cubic Rb<sub>2</sub>AgAsF<sub>6</sub> (space group Fm-3m, no. 225) / r2SCAN / cell volume per atom: 17 Å³ per atom
tetragonal Ba<sub>2</sub>SrSnO (space group P4/mmm, no. 123) / PBEsol / bulk elastic modulus: 44 GPa